Simulation summary

LiCa3RuO6 [R-3c], gap: HSE06, wavelength: 193, thickness: 500
functional: an independent-particle absorption spectrum (r²SCAN, shifted to HSE06's gap)
calculated energy of the absorption threshold above the fundamental gap: 0.00 eV
refractive index n (λ = 193 nm): 2.26
birefringence Δn at 193 nm: 0.048

MgZn2As2 [P-3m1], temperature: 300
functional: Boltzmann equation in r²SCAN+rVV10
mean phonon thermal conductivity κph at room temperature calculated using r2SCAN with van der Waals corrections: 2.83 W/m-K
r2SCAN BTE phonon thermal conductivity κph in the direction of poorest heat conduction at room temperature: 2.11 W/m-K
ratio of κL in the most conductive direction to that in the least conductive at room temperature (Boltzmann transport, r²SCAN): 1.51
mean ratio of phonon line width to phonon frequency at room temperature (DFT-BTE, r2SCAN): 5.14 %
coherence fraction κC/(κP + κC) at room temperature from r2SCAN BTE calculations: 9.94 %

BaCdAsH [P4/nmm]
functional: r²SCAN+rVV10
mean atomic volume: 22.8 Å³ per atom

CuGa₃ [Immm]
functional: r²SCAN
net magnetic moment μ: 0.00 μ_B/atom

IrSi [P2₁3]
functional: r²SCAN
density ρ: 13.81 g cm⁻³
energy above the convex hull of competing phases: 131 meV/atom
cohesive energy per atom: 6.50 eV per atom
DOS at EF: 0.07 per eV per atom
observed: IrSi (Pnma): density 13.1 g/cm³

Sc8As4S3 [R-3m]
functional: r²SCAN, with independent particles
Im(ñ) of the film at 248 nm: 1.70
index of refraction of the film at 248 nm: 2.16

Gd₂MoO₆ [C2/c], (110)-oriented surface
functional: r²SCAN
γ_surf: 0.89 J/m2

AgInS2 [Pna21]
functional: r²SCAN
E_f: -0.57 eV per atom

Rb₂Zn₅As₄ [Cmcm]
functional: strained cells' levels (r²SCAN, without spin-orbit coupling)
deformation potential Ξ of the conduction band: 3.7 eV

W₃P [I4̄2m]
functional: r²SCAN, with independent particles
Im(ñ) of the film at 365 nm: 3.19
index of refraction of the film at 365 nm: 2.99

ZrNb₃C₄ [R3̄m], wavelength: 633, thickness: 10
functional: r²SCAN, for the best-conducting or the mean polarisation
remark: above a zero of ε1 at 2.03 eV that is too damped to count
lowest plasmon energy ħω_p (highest-conductivity or averaged polarization): 17.90 eV

Nb₃Te₂ [I4/mmm]
functional: r²SCAN+rVV10
density ρ: 7.84 g cm⁻³
energy above the convex hull of competing phases: -1 meV/atom
cohesive energy per atom: 5.44 eV per atom
DOS at EF: 0.51 per eV per atom

Heusler Co2FeSn [Fm-3m]
functional: r²SCAN
E_f: -0.05 eV per atom

KPd₅As₃ [Cmcm]
functional: r²SCAN
mean atomic volume: 18.7 Å³ per atom

CaCu3O4 [Pm-3n]
functional: r²SCAN+U
MFP above which phonons contribute half of κL at room temperature from the Boltzmann transport equation with r²SCAN+U: 57.9 nm
Γ_4ph/Γ_total of heat-carrying phonons at room temperature (r2SCAN+U, BTE): 4.0 %

La₂O₂(O₂) [C2/m]
functional: HSE
lattice thermal conductivity along the most conductive direction at room temperature from the Boltzmann transport equation with HSE06: 9.19 W/m-K
HSE06 isotope effect P = κ_pure/κ_nat − 1 on the lattice thermal conductivity at room temperature: 0.03 %

Zr3AuO [Cmcm]
functional: Boltzmann equation in r²SCAN
coherence fraction κC/(κP + κC) at room temperature from r2SCAN BTE calculations: 3.67 %
mean ratio of phonon line width to phonon frequency at room temperature (DFT-BTE, r2SCAN): 2.11 %

Cu₂BeGeS₄ [I4̄]
functional: r²SCAN
density ρ: 4.08 g cm⁻³
energy above the convex hull of competing phases: -1 meV/atom
cohesive energy per atom: 4.03 eV per atom

BaV4O9 [P4/n]
functional: r²SCAN+U with the gap of HSE06, with independent particles
Im(ñ) of the film at 365 nm: 0.00
index of refraction of the film at 365 nm: 2.02

chalcopyrite ZnSiP₂
functional: HSE
HSE06 hole complexity factor: 1.1
smallest principal hole effective mass (HSE06): 0.42 m₀
maximum effective mass of holes over all directions with the HSE06 hybrid functional: 0.50 m₀
smallest HSE06 direct gap between the top two valence bands near the band edge: 0.07 eV
assured HSE06 complexity factor for holes: 1.1
assured DOS mass md* for holes from HSE06: 0.51 m₀

La2S3 [Pnma]
functional: DD-r²SCANH with spin-orbit coupling
energy by which the lowest direct gap exceeds the band gap with the DD-r2SCANH functional: 0.00 eV

AgMgF₃ [R3̄c]
functional: r²SCAN+rVV10
mean atomic volume: 11.7 Å³ per atom

MgCdZn₂O₄ [I4̄2m]
functional: HSE
E_f: -1.68 eV per atom

K₂MgGeTe₄ [I4̄2m], element: K
functional: r²SCAN+rVV10, harmonic
min ω_opt(Γ) (r2SCAN, < 0 if imaginary): 56 1/cm
highest optical phonon frequency at the Gamma point calculated with r2SCAN without LO/TO splitting: 270 1/cm
lowest r2SCAN vibrational frequency among modes that double the unit cell (negative for an imaginary mode): 34 1/cm
r²SCAN minimum phonon frequency (negative if imaginary, otherwise set to 0): 0 1/cm
highest phonon frequency calculated with r2SCAN: 287 1/cm
centre of gravity of the r²SCAN vibrational density of states: 121 1/cm

KCuSe [P6₃/mmc]
functional: strained cells' levels (r²SCAN, without spin-orbit coupling)
hole deformation potential: 3.5 eV

2H-GaS
functional: PBEsol, with HSE06's band energies
percentage of hole resistivity due to acoustic phonon scattering (rounded to the nearest 5%): 10 %
momentum scattering time of holes: 19 fs
mobility of holes in the c direction for tetragonal, trigonal or hexagonal symmetry: 140 cm²/Vs
full-matrix-element hole mobility along the axis where it is largest: 140 cm²/Vs
magnitude of the Seebeck coefficient at a hole concentration of 10¹⁸ cm⁻³ in that model: 450 μV/K
m*_DOS,h (HSE06 bands): 1.14 m₀

CdGa2Se4 [I4/m]
functional: HSE06, on the structure from r²SCAN+rVV10, of the electrons alone, at long wavelengths
Δn (HSE06): 0.089
refractive index n (HSE06): 2.548

NaZn₂GaTe₄ [I4̄2m]
functional: r²SCAN
density ρ: 4.85 g cm⁻³
energy above the convex hull of competing phases: 48 meV/atom
cohesive energy per atom: 2.59 eV per atom

Sr₇Bi₃O₂ [I4/mmm]
functional: r²SCAN
hyperbolic bandwidth: 0.00 eV
C* value in CIELAB colour space: 11
lightness in CIE L*a*b* colour space: 60
a* value: -4
b* value: -10
lowest of the three principal plasma energies: 1.23 eV

Zr₂Mo₂C₃ [R3̄m], spin-orbit: if heavy
functional: phonons alone in r²SCAN, at 300 K
ρph(300 K): 31.02 μΩ cm
conduction-electron mean free path at room temperature calculated with r2SCAN plus any correction for spin-orbit interaction: 3.8 nm

K3Hg4F12 [Pm]
functional: r²SCAN+rVV10
density ρ: 5.76 g cm⁻³
energy above the convex hull of competing phases: 34 meV/atom
cohesive energy per atom: 2.88 eV per atom
DOS at EF: 0.31 per eV per atom

LaPd₃In₆ [Pmmn]
functional: Meep, on r²SCAN
dense-line contrast of the mask: 93.3 %
two-pitch best-focus delta of the mask: 12.9 nm